Calculated properties

Q: What does BEEF-vdW + harmonic transition-state theory on rescaled rev-vdW-DF2 geometries and vibrations give for outward migration of fluorine at the Si/Ti-terminated (0001) surface of Ti$_5$Si$_3$ (F coverage 2.1 nm⁻², lowest-energy subsurface site (depth ≤ 2.15 Å) → lowest-energy adsorption site) (remark: not checked against measurements; not fully relaxed)?
A: The log₁₀(k/s⁻¹) at 200 °C is 7.3, the log₁₀(k/s⁻¹) at 300 °C is 8.2 and the log₁₀(k/s⁻¹) at 400 °C is 8.8.